Calculated properties

r²SCAN+U gives FeO6PdTe [No. 5] a largest sphere-integrated spin magnetisation of 3.55 μ_B.
r²SCAN+rVV10 predicts that Rb3FeS3 [P21/c] has a largest sphere-integrated spin magnetisation of 3.50 μ_B and an energy change from the most favourable altermagnetic order to the most favourable competing order of -147 meV per magnetic atom.
r2SCAN gives Ag4Cl2F3 [No. 15] a largest sphere-integrated spin magnetisation of 0.22 μ_B.
r2SCAN predicts that Cr2NiIr2 intermetallic [No. 12] has a largest sphere-integrated spin magnetisation of 2.37 μ_B.